DFT results

Formula; System; Method; Remark; Energy of the final state relative to the neutral passivated site alone and a hole at the valence edge of 4H-SiC [eV]
unsaturated bond on a Si atom bonded to three C atoms, close to the interface of Al2O3 on 4H-SiC(0001); 0.9 Å into the 4H-SiC from interface 1, the Si face, (0001), of 4H-SiC against Al2O3, total charge +1, reaction: Si-H → bare Si + H in a nearby bond; HISS; "one path at one site in one model; the end is hardly a minimum; the same calculation in HSE06 missed its lab check"; 1.89